DFT results

crystal  space group  case  method  remark  result
RuMn3S6  R-3  -  HSE  not the ground state  density of states N(E) averaged over approximately E<sub>F</sub> ± 0.4 eV 0.263 states/eV per atom; spin polarisation of the electronic states near the Fermi level 88.36 %; maximum local spin moment 3.652 μ_B
Sc<sub>4</sub>IrCu<sub>2</sub>In  R-3m, no. 166  neutral missing In atom (V<sub>In</sub>), 32-atom cell  GGA-PBEsol  -  density of states N(E) averaged over approximately E<sub>F</sub> ± 0.4 eV 0.705 states/eV per atom
YNi4Ga6  P-6m2  -  r2SCAN+rVV10  -  density of states N(E) averaged over approximately E<sub>F</sub> ± 0.4 eV 0.364 states/eV per atom
HfV<sub>3</sub>O<sub>8</sub>  Pmmm, no. 47  In substituting for vanadium (In<sub>V</sub>) (site 1 of 3), 1 in 9  GGA-PBEsol  -  density of states N(E) averaged over approximately E<sub>F</sub> ± 0.4 eV 0.482 states/eV per atom; spin polarisation of the electronic states near the Fermi level 90.63 %; total magnetic moment per cell 7 μ_B; maximum local spin moment 0.916 μ_B